Computed values

Crystal; Symmetry; Method; Mean density of states in a window of roughly ±0.2 eV centred on EF [states/eV per atom]
HfZr3N2; Amm2; AM05; 0.485